At the DFT-PBEsol level, C1 N1 Nb1 Ta1 (Pm, #6) (+2% biaxial strain in the (001) plane) shows a maximum distance from Nb to its first-shell neighbors of 2.297 angstrom and a strain component in the direction normal to (001) of -1.092 %.

At the DFT (LDA) level, Ta3NbO10 (Pm) (-0.8% biaxial strain in the (001) plane) shows a maximum distance from Nb to its first-shell neighbors of 2.207 angstrom and a strain component in the direction normal to (001) of 0.632 %.

At the DFT-PBE level, hafnium zirconium niobium oxide (Hf2ZrNbO8) (Pmm2, #25) (+0.75% uniaxial strain along [100]) shows a maximum distance from Nb to its first-shell neighbors of 2.056 angstrom and a mean transverse normal strain of -0.247 %.

At the DFT-PBEsol level, ordered Ta0.25Nb0.75S2 (P2/m, #10) (-0.75% biaxial strain in the (001) plane) shows a maximum distance from Nb to its first-shell neighbors of 2.498 angstrom and a strain component in the direction normal to (001) of 0.734 %.